{"compound": "W3Rh5", "space_group": "Amm2", "method": "r²SCAN+SOC", "density of electronic states g(E) within roughly 0.2 eV on either side of the Fermi level [states/eV per atom]": 0.764}
{"compound": "VZn2", "space_group": "P6/mmm", "system": "on the lattice of VCu2", "method": "WC", "density of electronic states g(E) within roughly 0.2 eV on either side of the Fermi level [states/eV per atom]": 0.949, "avg. Fermi velocity v_F [10⁵ m/s]": 3.402, "spin polarisation in the vicinity of the Fermi level [%]": 25.60, "largest local spin magnetic moment μ_spin [Bohr magnetons]": 0.840}
{"compound": "V3C4", "space_group": "Immm", "method": "WC", "density of electronic states g(E) within roughly 0.2 eV on either side of the Fermi level [states/eV per atom]": 0.686}
{"compound": "TaVGe", "space_group": "P-62m", "method": "r²SCAN", "density of electronic states g(E) within roughly 0.2 eV on either side of the Fermi level [states/eV per atom]": 0.240, "spin polarisation in the vicinity of the Fermi level [%]": -23.96, "largest local spin magnetic moment μ_spin [Bohr magnetons]": 1.357, "ΔE (vs. P4/nmm phase) [meV/atom]": -0.97}
{"compound": "Ca4ZnAl", "space_group": "P4/mmm", "method": "SCAN+rVV10", "density of electronic states g(E) within roughly 0.2 eV on either side of the Fermi level [states/eV per atom]": 0.743}
{"compound": "Pd6Ge2Si", "space_group": "P-6", "method": "HSEsol", "density of electronic states g(E) within roughly 0.2 eV on either side of the Fermi level [states/eV per atom]": 0.158}
{"compound": "Ti2GeSSe5", "space_group": "P3m1", "method": "r²SCAN+rVV10", "density of electronic states g(E) within roughly 0.2 eV on either side of the Fermi level [states/eV per atom]": 0.162}
{"compound": "Ag3P", "space_group": "Pmmn", "method": "GGA-PBEsol", "density of electronic states g(E) within roughly 0.2 eV on either side of the Fermi level [states/eV per atom]": 0.224, "Voigt–Reuss–Hill shear modulus [GPa]": 16.65, "VRH Young's modulus [GPa]": 47.64, "polycrystalline Poisson's ratio ν (Hill average)": 0.430, "aggregate compressional wave velocity V_P [km/s]": 3.885, "aggregate shear-wave velocity V_S [km/s]": 1.357}